Computed values

HISS gives an O–Pt defect pair (O_i–Pt_Si) in diamond cubic Si (Fd-3m, #227) (net spin 0 μB at charge 0 and 1 μB at charge -1) (remark: such values missed their lab check) a free-to-bound emission linewidth at 0 K (electron capture in charge state 0) of 0.12 eV and a spectral width of the emission at T = 0 K (h⁺ capture, initial q = -1) of 0.12 eV.

r2SCAN+rVV10 gives a Cr atom occupying a Zn lattice site in ordered Mg0.5Zn0.5Se (P-4m2, #115) (an ordered alloy) an unpaired-electron count n_unp at a net charge of +2 of 2, an unpaired-electron count n_unp at a net charge of +1 of 3, an unpaired-electron count n_unp at a net charge of 0 of 4, an unpaired-electron count n_unp at a net charge of -1 of 5, a m_loc(Cr), q = +2, PAW-sphere projection of 2.29 μB and a m_loc(Cr), q = +1, PAW-sphere projection of 2.84 μB.